DFT results

compound  space group  case  functional  remark  result  measured
rhombohedral Ca3 Se2 Te3 Y2  R3m  -  r2SCAN  -  magnetic moment per atom 0.00 μ_B/atom  -
monoclinic Sc3 Se2 Si1  C2/m  -  r2SCAN  -  ΔH_f -1.54 eV atom⁻¹  -
PbIn8O8  Fm-3m  -  r2SCAN  -  calculated VBM–CBM gap 0.00 eV  -
orthorhombic Ag2 Ba1 Ge1 Te4  I222  -  Boltzmann transport at a constant relaxation time (r²SCAN's bands fitted to HSE06's, with spin-orbit coupling)  -  maximum n-type power factor at 300 K (τ = 10 fs) 6.4 μW/(cm K²); best-axis power factor S²σ at optimal electron doping at 300 K for a relaxation time of 10 fs 7.6 μW/(cm K²); power factor S²σ at optimal hole doping at 300 K for a relaxation time of 10 fs 3.6 μW/(cm K²); peak thermoelectric power factor (PF) for holes along the most favourable axis at 300 K with a constant relaxation time of 10 fs 5.7 μW/(cm K²); undoped Seebeck coefficient at 300 K 10 μV K⁻¹; electron conductivity effective mass m*_c (n = 10²⁰ cm⁻³, T = 300 K) 0.41 m_e  -
orthorhombic Al1 Bi1 Na1 Sb3  Pnma  -  r²SCAN+rVV10  -  magnetic moment per atom 0.00 μ_B/atom  -
Re6OsIr  P-3m1  -  r2SCAN  -  ΔH_f -0.15 eV atom⁻¹  -
half-Heusler HfNiSi  -  -  r2SCAN  -  ΔH_f -0.85 eV atom⁻¹  -
orthorhombic H1 Ni2  Pnnm  -  r2SCAN  -  cell volume per atom 7.7 Å³/atom  -
tetragonal Mo1 O5 V1  P4/n  -  r2SCAN  -  shear modulus 41 GPa; Young's modulus 84 GPa  -
tetragonal Cu2 Mg1 O4  I4_1/a  gap: own, wavelength: 365, period: 100, width: 30, height: 150  Meep, on r²SCAN  -  wire grid polarizer contrast ratio at 365 nm 20.2 dB; TM transmittance of the wire-grid polarizer at 365 nm 64 %  -
tetragonal Ag1 Ba2 O4 Sc1  P4/mmm  -  r2SCAN  -  mass per unit volume 5.71 g/cm3; energy relative to competing phases -12 meV per atom; cohesive energy of the solid 5.49 eV atom⁻¹  -
La2W3O12  Ia-3d  -  r²SCAN0  -  ΔH_f -2.76 eV atom⁻¹  La2W3O12 (C2/c): formation enthalpy = -4540 kJ/mol
cubic Ba1 Bi1 O3  Pm-3m  -  r²SCAN, from the optical spectrum  -  conduction-electron plasma energy 4.06 eV  -
tetragonal Be2 Po1 Te1  I-42d  temperature: 300, mass of: Po, mass: 127.6  Boltzmann equation in r²SCAN+rVV10, with Po's mass set to 127.6  -  directionally averaged κ_L at 300 K from the r2SCAN phonon BTE with one element's mass altered 71.42 W/mK; maximum directional κ_L at 300 K from the r2SCAN phonon Boltzmann transport equation with one element's mass modified 74.40 W/mK; lattice thermal conductivity along the least conductive direction at 300 K (BTE, r2SCAN, one element's atomic mass modified) 65.45 W/mK; κ_L,max/κ_L,min at 300 K (r²SCAN, BTE, mass of one element modified) 1.14; direction-averaged κ_L at 300 K without isotope scattering (r2SCAN phonon BTE, modified atomic mass for one element) 98.44 W/mK; r²SCAN BTE mode-averaged phonon linewidth normalized by frequency at 300 K with mass substitution on one element 0.24 %  -
KYHf3CN4  R3m  temperature: 300  HSE06  -  phonon thermal conductivity in the direction of highest conductivity at 300 K from HSE06 Boltzmann transport calculations 21.37 W/mK; average lattice thermal conductivity without isotope scattering at 300 K from the Boltzmann transport equation using HSE06 15.79 W/mK; relative contribution of four-phonon processes to the scattering of heat-carrying modes at 300 K, from the Boltzmann transport equation with HSE06 8.7 %; thermal-conductivity-weighted median phonon mean free path at 300 K from HSE06 BTE calculations 29.6 nm; lattice thermal conductivity κ_a at 300 K (Boltzmann transport, HSE06 hybrid functional) 21.37 W/mK; bb component of the lattice thermal conductivity tensor at 300 K (BTE with HSE06 force constants) 21.37 W/mK  -
tetragonal Ga2 Ge1 P4 Zn1  I-42m  temperature: 300  PBEsol  -  largest eigenvalue of the κ_l tensor at 300 K (Peierls–Boltzmann equation, DFT-PBEsol) 57.15 W/mK; average lattice thermal conductivity of the isotopically pure crystal at 300 K (BTE, PBEsol) 62.30 W/mK; relative contribution of four-phonon processes to the scattering of heat-carrying modes at 300 K, from the Boltzmann transport equation with the PBEsol functional 14.3 %; mean free path at which the normalised cumulative κ_ph reaches 0.5 at 300 K in PBEsol BTE calculations 581.8 nm; κ_lat (a axis, 300 K, PBEsol BTE) 57.15 W/mK; b-axis lattice thermal conductivity κ_lat at 300 K (PBEsol, phonon BTE) 57.15 W/mK  -
orthorhombic Al1 As1 O4  Cmmm  temperature: 300, grain: 20  r2SCAN  -  phonon thermal conductivity κ_ph in the direction where it is highest, from the Boltzmann equation with r2SCAN at 300 K 68.36 W/mK; isotropic average of the lattice thermal conductivity tensor at 300 K without isotopic disorder (phonon Boltzmann equation, r2SCAN meta-GGA) 49.94 W/mK; 4ph scattering rate Γ_4ph normalised by the total rate for heat-carrying modes at 300 K (BTE with r2SCAN force constants) 3.3 %; phonon MFP at 50% of cumulative κ_L at 300 K from the Boltzmann transport equation with r2SCAN 71.1 nm; κ_L along a at 300 K (BTE, r2SCAN) 54.39 W/mK; BTE-calculated b-direction phonon thermal conductivity κ_ph at 300 K in r2SCAN 26.77 W/mK  -
trigonal As1 Ga1 H1 I1  P3m1  -  HSE06  -  calculated VBM–CBM gap 1.07 eV  -
orthorhombic Ca1 Pd1 (101)  Cmcm  -  PBEsol  -  workfunction 2.96 eV  -
trigonal C1 Mo1 N2 Ta2  P3m1  -  PBEsol  -  cell volume per atom 10.5 Å³/atom  -
tetragonal Nb5 Si3  I4/mcm  -  G0W0@r²SCAN  -  G0W0 quasiparticle lifetime of electrons 2 eV above the Fermi level 8.2 fs; single-shot GW inelastic MFP of excited electrons at 2 eV 1.9 nm; single-shot GW inelastic MFP of excited electrons at 5 eV 0.5 nm; inelastic lifetime τ of 2 eV holes in the G0W0 approximation 11.1 fs; inelastic scattering length of holes at 2 eV in the G0W0 approximation 1.9 nm  -
GdLuO3  Ibca  -  Boltzmann equation in r²SCAN  -  off-diagonal share of the lattice thermal conductivity at 300 K from r2SCAN Boltzmann transport 5.41 %; mean phonon Γ/ω at 300 K (r2SCAN BTE) 1.51 %  -
cubic Ba4 Ca1 O12 Sb3  Im-3m  -  r2SCAN  -  width of the transparency window above the lowest plasmon 3.07 eV; spectral width of the hyperbolic region 0.00 eV; CIE 1976 a,b chroma 5; L* 37; CIELAB red–green component -1; CIELAB yellow-blue coordinate b* -5  -
tetragonal Li1 Se2 Zr1  I4_1/amd  wavelength: 555, thickness: 200  PBEsol, from the optical spectrum  -  conduction-electron plasma energy 3.90 eV  -
tetragonal Al1 In1 Mg1 Sb4 Sn1  I-4  -  HSE06  -  calculated VBM–CBM gap 1.07 eV  -
triclinic K1 O8 Re2 Tl1  P-1  -  r2SCAN  -  calculated VBM–CBM gap 3.50 eV  -
orthorhombic Br1 F1 Sn1  P2_12_12_1  -  r2SCAN  without LO-TO splitting  highest Γ-point phonon frequency 347 cm⁻¹  -
trigonal Au6 Br1 Cs2  P-3  wavelength: 633, thickness: 10  r²SCAN, for the best-conducting or the mean polarisation  -  lowest plasmon energy for the most conductive or the average polarisation 3.85 eV  -
orthorhombic B2 Ho1 Os1  Pnma  -  r²SCAN with the coupling to phonons  -  γ (r2SCAN) 5.22 mJ/(mol K²)  -
orthorhombic Al1 O6 Y3  Cmc2_1  -  r2SCAN  -  shear modulus 71 GPa; Young's modulus 184 GPa  -
rhombohedral Ba2BiSbO6  -  -  r2SCAN  -  calculated VBM–CBM gap 2.34 eV  -
AlB2-type ScB2  -  -  r²SCAN, quasi-harmonic to first order  -  average linear CTE at 300 K (r2SCAN) 6.0 ×10⁻⁶ K⁻¹; linear thermal expansivity α averaged from 300 K to 1000 K using the r2SCAN meta-GGA 8.1 ×10⁻⁶ K⁻¹; r2SCAN-calculated mean Grüneisen constant at 300 K 1.27; (∂P/∂T)_V at 300 K (r2SCAN) 3.42 MPa/K  linear thermal expansion coefficient = 7.1 10⁻⁶/K (293 to 873 K, average over directions)